Simulation summary

With harmonic transition-state theory on RPBE//rev-vdW-DF2, we obtain for Si2Cl6* dissociation to 2 SiCl3* on the Si termination of CoSi2(111), precovered with 5.4 Co per nm² (simulation cell of 1.12 nm² in the surface plane) (remark: the path may rise further; only an estimate, as no saddle converged; may be too fast, as any rise to the separated fragments isn't counted; the reactant is unbound in this method, so this means little) a log10(kf/s⁻¹) at 200 °C of 11.2, a log10(kf/s⁻¹) at 300 °C of 11.4 and a log10(kf/s⁻¹) at 400 °C of 11.5.
With LC-ωPBE-D3(BJ)/SMD//B3LYP-D4 with no outer waters, we obtain for the aqueous conversion of [Y(C2H3O2)2(H2O)5]⁺ (tricapped trigonal prismatic, singlet, ligand bound by 4 carboxyl O) to [Y(C2H3O2)2(H2O)7]⁺ (tricapped trigonal prismatic, singlet, ligand bound by 2 carboxyl O) (balanced by liquid water; ligand, in any protonation state: acetate) (remark: not checked against measurements) a change in standard Gibbs free energy at 25 °C of 35.8 kJ/mol.
Calculations on an interstitial rhodium atom in β-N4Si3 [No. 176] (charge +2, spin 1/2, about Ci symmetry, nucleus: Rh with 6 N at 2.29 to 2.49 Å, part of the defect and with the most spin) with PBEsol on HSE06 geometries yield a Voronoi spin population of the atom of 0.691 electrons.
With transition-state theory with Eckart tunneling on PW6B95-D3(BJ)//ωB97X-D3(BJ), we obtain for the reaction of SiHF3 with H2 to form SiH2F2 and HF in the gas phase (remark: the same calculation in ωB97M-V missed its lab check on rates) a log10(k∞/cm³ molecule⁻¹ s⁻¹) at 100 °C of -46.9, a log10(k∞/cm³ molecule⁻¹ s⁻¹) at 200 °C of -39.4, a log10(k∞/cm³ molecule⁻¹ s⁻¹) at 300 °C of -34.5 and a log10(k∞/cm³ molecule⁻¹ s⁻¹) at 400 °C of -31.1.
Calculations on the recoil ejection of SiF from the surface of Si(100)-(2×1), with one Cl on each dimer atom, then modified (Cl replaced by F: 0.8 per nm²) (kick along the outward normal to the group SiF as a whole, which has 3 Si-Si bonds to the surface and whose Si lies 1.95 Å below the highest atom, 1.18 nm² cell at 0 K, one trajectory after a recoil of 8.288 eV) with r2SCAN molecular dynamics yield a backward pull on the SiF unit 105.31 fs into the trajectory of 0.50 eV/Å and a backward pull on the SiF unit 128.18 fs into the trajectory of 0.37 eV/Å.
Calculations on interstitial Ta in HfSiO4 [I41/amd] with G0W0@r2SCAN + r2SCAN relaxation energies (remark: a lower state may be missing; spin-orbit coupling matters here, and is left out; less sure for a partly filled d or f shell; the host's gap may be too narrow; not converged with the cell's size; not checked against measurements) yield a (2+/+) thermodynamic transition level above the valence band edge of 5.13 eV and a (−/2−) thermodynamic transition level above the valence band edge of 6.65 eV.
Calculations on a Ga atom (bonded to 4 O; 2.70 Å from the defect) at interstitial H (charge -1; as a hydroxyl; nearest metals Ga at 2.3 Å, Ga at 2.6 Å, Zn at 2.6 Å, Ga at 2.7 Å and In at 2.9 Å) in a-In–Ga–Zn–O with cation ratio In:Ga:Zn = 3:2:1 with LAK on r2SCAN geometries (remark: such values missed their lab check; a learned potential made the glass; it may ionize in a larger cell; metals trap two of the electrons, and in HSE06 such forms are almost never as stable as charge +1) yield a ⁷¹Ga quadrupolar coupling constant C_Q of 13.7 MHz.
Calculations on an iridium substitutional on gallium in β-Ga2O3 [No. 12] (6-fold O-coordinated Ga site, mean distance 2.00 Å, total magnetic moment 2 μB for q = +2 and 1 μB for q = +1) with HSE06 hybrid DFT (remark: such values missed their lab check) yield a structural relaxation energy of the q = +2 state from the atomic positions of the q = +1 state of 0.75 eV, a Huang–Rhys factor on the q = +2 potential energy surface, starting from the q = +1 structure of 14, a ħω_eff, charge state q = +2, along the +2/+1 configuration coordinate of 45 meV, a structural relaxation energy of the q = +1 state from the atomic positions of the q = +2 state of 0.78 eV, a Huang–Rhys factor on the q = +1 potential energy surface, starting from the q = +2 structure of 14 and a ħω_eff, charge state q = +1, along the +2/+1 configuration coordinate of 46 meV.
Calculations on the reaction Si2Cl6* → 2 SiCl3* on Si-terminated C54-TiSi2(111) precovered with 3.3 (Cp) per nm² (1.82 nm² cell) with harmonic transition-state theory on RPBE//rev-vdW-DF2 (remark: only an estimate, as no saddle converged; may be too fast, as any rise to the separated fragments isn't counted; the reactant is unbound in this method, so this means little) yield a log10(kf/s⁻¹) at 200 °C of -11.4, a log10(kf/s⁻¹) at 300 °C of -6.8 and a log10(kf/s⁻¹) at 400 °C of -3.6.
With r2SCAN meta-GGA, we obtain for the bound B–vacancy pair, with the vacancy on the Ti site, in NTi2 [No. 136] (B adjacent to 1 N) a Bader charge on B of -0.36 e and a Bader atomic volume of boron of 11.7 Å3.
With r2SCAN with semicore states, we obtain for an O atom (bonded to 2 In and 1 Ga at 1.83 to 2.13 Å) in a-In–Ga–Zn–O with cation ratio In:Ga:Zn = 2:3:1 (pristine, quenched model 6) (remark: such values missed their lab check; a learned potential made the glass) a ¹⁷O quadrupolar coupling constant C_Q of 4.99 MHz.
Calculations on an O atom (of a hydroxyl; neighbours Zn at 1.99 Å (which has 4 O), In at 2.35 Å (6 O), Zn at 2.42 Å (5 O); H at 0.968 Å; 0.97 Å from the defect) at interstitial H (charge -1; as a hydroxyl; nearest metals Zn at 2.4 Å, Zn at 2.7 Å, Zn at 2.7 Å, In at 2.8 Å and In at 2.9 Å) in non-crystalline In-Zn oxide of metal composition In:Zn = 1:3 with r2SCAN ΔSCF (remark: a learned potential made the glass; it may ionize in a larger cell; metals trap two of the electrons, and in HSE06 such forms are almost never as stable as charge +1; includes a lasting rearrangement of the glass; without the cell's charged background, about 0.2 eV higher per unit of positive charge) yield an O 1s binding energy relative to the average for oxygen in the defect-free film of 0.98 eV.
Calculations on the vacancy–hydrogen complex (V(Ge)–H(i)) in hexagonal GeO2 (charge state -3, C1 symmetry) with HSE06 at r2SCAN's lattice yield a H–O bond length at the defect (72-site supercell, single k-point) of 1.045 Å and a r(H···O) (defect H to nearest acceptor it faces, 72-site cell, 1×1×1 k-mesh) of 1.475 Å.
Calculations on the aqueous cleavage of the Si-O bond of SiF3-OSi(OH)3 (a cluster model of SiO2) by acid hydrolysis with H3O⁺ (4 further explicit waters, etchant at 1 mol/L, associative path) with r2SCAN-D4/SMD//B3LYP-D4 (remark: this method missed its lab check; in ωB97M-V/SMD it lies below a neighboring minimum, so is no barrier from that side; probably too high, as the hydronium must stay beside the bond) yield a Gibbs energy ΔG of transition state 2 (transfer of hydrogen) relative to the infinitely separated reactants at 25 °C of 24.2 kJ/mol.
With PBEsol on r2SCAN+rVV10 geometries, we obtain for a tetragonal P4mm KNbO3(001) ferroelectric capacitor with Au(001) electrodes under short-circuit boundary conditions (16 cation planes thick, NbO2 bottom and KO top terminations, fcc Au coherently strained to the film, atomically sharp monodomain model, upward polarization (toward the top interface)) (remark: the same calculation in HSE06 missed its lab check; sensitive to the k-mesh; a band edge is near the Fermi level in r2SCAN+rVV10, so carriers may spill into the film) an n-type SBH (polarization away from the interface) of 0.02 eV, a conduction-band offset from the electrode Fermi level (P toward the interface) of 1.09 eV, a depth of the valence-band maximum below the electrode Fermi level (P away from the interface) of 1.54 eV and a hole barrier height for polarization directed toward the interface of 0.47 eV.
With r2SCAN meta-GGA, we obtain for an O atom (bonded to 1 Ga and 3 Zn; 2.94 Å from the defect) at an O vacancy with one H 3.6 Å away (charge -1; as H on metal; the missing O was bonded to 3 In and 1 Ga; the metals nearest to the vacant site are Zn at 1.5 Å, Ga at 1.6 Å, In at 2.5 Å, Zn at 2.8 Å and Zn at 3.5 Å) in amorphous In-Ga-Zn oxide (In:Ga:Zn = 3:1:2) (remark: not checked against measurements; a learned potential made the glass; it may ionize in a larger cell; metals trap two of the electrons, and in HSE06 such forms are almost never as stable as charge +1; without the cell's charged background, about 0.2 eV higher per unit of positive charge; with the core hole its sign may differ) an initial-state O 1s core-level binding energy shift relative to the O average in the defect-free film of 0.44 eV and a change in the atom's initial-state O 1s binding energy on introducing the defect of 0.00 eV.